* Na$_{12}$BiNb$_{3}$O$_{16}$ [#160]: hybrid DFT (HSE06) calculated band gap 3.92 eV
* BeMoO$_{4}$ [#223]: G₀W₀@r2SCAN, before the exciton calculated band gap by G0W0, before the exciton 7.23 eV
* ZrIrAl$_{5}$ [#123]: DFT (r2SCAN) shear modulus 79 GPa, Young's modulus 196 GPa
* Mg2HgTe3 [Cc]: r2SCAN+rVV10 formation energy -0.73 eV/atom
* In9Sn7PTe15 [R-3m], (02-21) surface: DFT (r2SCAN) adsorption energy of whole H2O in r2SCAN -0.41 eV
* Ti$_{2}$IrBe [#225], (111) surface: DFT (r2SCAN) surface energy 1.99 J/m2
* Pa$_{2}$MnCo$_{5}$B$_{2}$ [#127]: DFT (r2SCAN) magnetic moment 0.71 μB/atom
* AgMg26Se26At [R3m]: HSEsol density 3.52 g/cm³, energy above competing phases 45 meV/atom